Within RPA on RPBE's orbitals, for r2SCAN+rVV10's lowest face, the strontium zirconium nitride SrZr₃N₄ in #221 is found to have a γ_RPA of 0.90 J/m².